First-principles data

a-SiO₂ with a surface OH coverage of 4.1 per nm², reaction O-H* + Ru(cymene)(chd) → O-Ru(cymene)(chd·H)* (Ru(cymene)(chd) = (1,3-cyclohexadiene)(p-cymene)ruthenium) at a full inhibitor layer of (dimethylamino)trimethylsilane (bound by SiMe3(NMe2) + H* → SiC3H9* + C2H7N; 2.8 per nm²), less one molecule per cell,, 1.45 nm² cell / rev-vdW-DF2//r²SCAN+rVV10 (remark: not checked against measurements; an unconfirmed saddle; one patch of a glass that a learned potential made; the slab has a lower form) / ΔE‡ relative to the separated reactants 0.53 eV / transition-state energy relative to the adsorbed state 1.31 eV / change in transition-state energy on inhibition, inhibited minus uninhibited, most favourable site on each surface 1.00 eV
bare Ru(0001) surface, reaction AlMe2(OiPr) → AlMe(OiPr)* + Me* (AlMe2(OiPr) = isopropoxodimethylaluminium) at a full inhibitor layer of aniline (bound by aniline → C6H6N* + ½ H2; 1.9 per nm²), less one molecule per cell,, 1.57 nm² cell / rev-vdW-DF2//r²SCAN+rVV10 (remark: not checked against measurements; from a constrained structure, not a true saddle) / ΔE‡ relative to the separated reactants -2.17 eV
bare W(110), reaction Hf(NMe2)4 → Hf(NMe2)3* + NMe2* (Hf(NMe2)4 = tetrakis(dimethylamido)hafnium) at a full inhibitor layer of ethanethiol (bound by EtSH → C2H5S* + ½ H2; 6.1 per nm²), less one molecule per cell,, 1.48 nm² cell / rev-vdW-DF2//r²SCAN+rVV10 (remark: not checked against measurements; an unconfirmed saddle) / ΔE‡ relative to the separated reactants 1.70 eV / transition-state energy relative to the adsorbed state 2.17 eV / change in transition-state energy on inhibition, inhibited minus uninhibited, most favourable site on each surface 4.71 eV
a-HfO₂ with a surface OH coverage of 6.7 per nm², reaction Hf(NEtMe)4 → HfC12H32N4(H)* (in which the surface's O-H bond parts, with what it took from the surface in brackets; Hf(NEtMe)4 = tetrakis(ethylmethylamido)hafnium) at a full inhibitor layer of butanethiol (bound by BuSH + OH* → C4H9S* + H2O; 3.3 per nm²), 1.19 nm² cell / r²SCAN+rVV10 (remark: not checked against measurements; from a constrained structure, not a true saddle; one patch of a glass that a learned potential made; the top may be a constrained point on the way into the layer) / ΔE‡ relative to the separated reactants -0.35 eV / change in transition-state energy on inhibition, inhibited minus uninhibited, most favourable site on each surface 1.26 eV
amorphous Si₃N₄ film surface with NH₂ and NH site densities of 4.3 and 4.3 nm⁻², respectively, reaction N-H* + Ru(EtCp)2 → N-Ru(EtCp)* + EtCpH (Ru(EtCp)2 = bis(ethylcyclopentadienyl)ruthenium) at a full inhibitor layer of butyltrihydroxysilane (bound by Si(nBu)(OH)3 + NH2* → SiC4H11O3* + NH3; 3.4 per nm²), 1.16 nm² cell / ωB97M-V//r²SCAN+rVV10 (remark: not checked against measurements; from a constrained structure, not a true saddle; its edge-sharing tetrahedra may be unusually reactive; one patch of a glass that a learned potential made; the slab has a lower form) / ΔE‡ relative to the separated reactants 5.67 eV / transition-state energy relative to the adsorbed state 6.79 eV / change in transition-state energy on inhibition, inhibited minus uninhibited, most favourable site on each surface 3.68 eV
bare Mo(110) surface, reaction ZnEt2 → ZnEt* + Et* (ZnEt2 = diethylzinc) at a full inhibitor layer of (dimethylamino)trimethylsilane (bound by SiMe3(NMe2) → SiC5H14N* + ½ H2; 2.0 per nm²), less one molecule per cell,, 1.54 nm² cell / r²SCAN+rVV10 (remark: not checked against measurements; from a constrained structure, not a true saddle) / ΔE‡ relative to the separated reactants -2.17 eV / change in transition-state energy on inhibition, inhibited minus uninhibited, most favourable site on each surface -0.16 eV
amorphous Al2O3 with 7.2 OH per nm², reaction [C2H3O2]* + HfCl4 → Cl* + [C2H3O2]HfCl3* at a full inhibitor layer of acetic acid (bound by AcOH + OH* → C2H3O2* + H2O; 5.4 per nm²), 1.11 nm² cell / optB88-vdW//r²SCAN+rVV10 (remark: not checked against measurements; one patch of a glass that a learned potential made; the reference layer relaxed to a lower form; the slab has a lower form) / ΔE‡ relative to the separated reactants 0.31 eV / transition-state energy relative to the adsorbed state 2.06 eV / reaction energy to the adsorbed products, relative to the separated reactants 0.31 eV
TiN(100) (clean surface), reaction [C4H10O3Si]H* + MoCl5 → [C4H10O3Si]MoCl4* + HCl at a full inhibitor layer of butyltrihydroxysilane (bound by Si(nBu)(OH)3 → SiC4H11O3* + ½ H2; 5.6 per nm²), less one molecule per cell,, 1.78 nm² cell / r²SCAN+rVV10 (remark: not checked against measurements) / ΔE‡ relative to the separated reactants -0.43 eV / reaction energy to the adsorbed products, relative to the separated reactants -0.75 eV / overall reaction energy, separated reactants to separated products -0.36 eV